Calculated properties

1. wurtzite TeZn [No. 186], biaxially strained by -0.5% in the (0001) plane: MACE-MPA-0+D3(BJ) (machine-learned potential) energy difference ΔE with respect to the unstrained lattice 0.460 meV per atom, mean in-plane stress σ_∥ (positive = tensile) -0.519 GPa
2. orthorhombic BaO6PbTi2 [No. 38], P = 9 GPa: PET-OMat-S (machine-learned potential) average volume per atom 12.3 A^3/atom
3. Br4LiSb, 2D slab: AM05 electron affinity χ 4.49 eV
4. orthorhombic Ge2PdTi [No. 31]: PET-OMat-S (machine-learned potential) formation energy from the elements -0.38 eV per atom